Calculated properties

HSE06 run on Ba₃O₉Y₄ (R3, #146), substitutional Er on the Y site (site 2 of 4), substituted fraction x = 1/8 finished: calculated energy of the lowest unoccupied state relative to the highest occupied state = 4.934 eV, total magnetization of the cell = 3 μB, max. atomic spin moment ms = 2.963 μB
LAK run on Sn₃Ti₅ (P6₃/mcm, #193) finished: electronic density of states near the Fermi level (within about 0.4 eV) = 0.781 states/eV per atom
PBEsol+D3(BJ) run on AsGa₄InP₄ (112̄0) (R3m, #160), 7.9 Å slab finished: EA = 4.0 eV
r2SCAN run on LiBa2PtO6 (Fm-3m), Co substituting for Pt, 1 in 4 finished: a = 8.081 Å, average of the 6 shortest interatomic distances from the doping site = 1.831 Å, relative change in volume per atom = -0.344 %
HSE12s run on BiNiTe (Pmn2₁, #31), substitutional Al on the Ni site, substituted fraction x = 1/8 finished: electronic density of states near the Fermi level (within about 0.4 eV) = 0.374 states/eV per atom
optB88-vdW run on Al₅Co₂RhRu₂ (Pm, #6) (remark: doubtful: it includes the strain energy of another functional's geometry) finished: excess enthalpy over a mechanical mixture of P2/m Ru₃Co₂Al₅ and P2/m Rh₃Co₂Al₅ = -18.10 meV atom⁻¹
PBEsol run on Ag₃Ga₄InSr₂ (P4̄m2, #115), neutral vacant Sr site, calculated in a cell of 30 atoms finished: electronic density of states near the Fermi level (within about 0.4 eV) = 0.481 states/eV per atom
PBEsol run on GaN₂Ti₄ (Cmcm, #63), substitutional O on the N site, dopant: O, 25% finished: electronic density of states near the Fermi level (within about 0.4 eV) = 0.499 states/eV per atom
vdW-DF run on NiYZn₃ (P2₁/m, #11) finished: electronic density of states near the Fermi level (within about 0.2 eV) = 0.648 states/eV per atom
LDA run on BiGe₂InTe₅ (P3m1, #156), substitutional Sn on the In site, substituted fraction x = 1/4 finished: electronic density of states near the Fermi level (within about 0.4 eV) = 0.295 states/eV per atom
WC run on MoTa₄, (100) film, ~11 Å thick ({210} of the parent cubic lattice), outermost Ta replaced by Nb finished: E_vac − EF = 3.5 eV
r2SCAN run on BCaRu₂Zn₂ (P4/mmm, #123), substitutional Cu on the Ru site, substituted fraction x = 1/8 finished: a = 4.159 Å, c lattice constant = 5.443 Å, average of the 2 shortest interatomic distances from the doping site = 2.093 Å, relative change in volume per atom = -0.467 %
TASK run on germanium monophosphide (GeP) (P3̄m1, #164), sheet, 1 ML finished: IP = 6.0 eV
PBEsol run on α-quartz SiO2 (P3221), (0001) surface, 7.3 Å film finished: EA = 4.9 eV [experiment: SiO2 (amorphous): electron affinity 0.9 eV (300 K, approximate)]
r2SCAN run on AgLa₃S₇Sn (P6₃, #173), substitutional I on the S site (site 3 of 3), substituted fraction x = 1/28 finished: substitution energy E_sub = 1.9 eV
HSE12s run on GaIn₃N₄ (P4̄m2, #115) finished: calculated largest Eg near the Fermi energy = 1.035 eV, calculated energy of the lowest unoccupied state relative to the highest occupied state = 1.035 eV
PBEsol run on IrRhSiZn (110) (F4̄3m, #216), 10.4 Å slab finished: E_surf = 1.4 J m⁻²
r2SCAN run on Fe₄ScTa (F4̄3m, #216), neutral vacant Ta site, relative to the pure elements, supercell of 24 atoms finished: formation energy = 3.2 eV
BEEF-vdW run on Mn2Fe10Pt2CoNi (Imm2) (remark: doubtful: it includes the strain energy of another functional's geometry) finished: heat of formation = 0.0 eV/atom
PET-OMat-S (machine-learned potential) run on Nb2FeGa3 (P63/mmc) finished: average volume per atom = 15 A^3/atom
sX-LDA run on H₂HfTe (112̄0) (R3m, #160), 5.3 Å slab finished: calculated band-gap energy = 1.1 eV
WC run on rhombohedral BaTiO3 (R3m), Na substituting for Ti, 1 in 7 (remark: doubtful: it includes the strain energy of another functional's geometry) finished: substitution energy E_sub = 9.9 eV
SCAN run on Sn3Ge7Si2 (C2), neutral Sn vacancy (next to 2 Ge and 2 Sn), 36-atom cell, from the pure elements (remark: doubtful: it includes the strain energy of another functional's geometry) finished: formation energy = 1.5 eV
r2SCAN+D3(BJ) run on Ga₂InSe₂Te (Cm, #8), sheet, N = 2 layers finished: electron effective mass m* = 0.17 m_0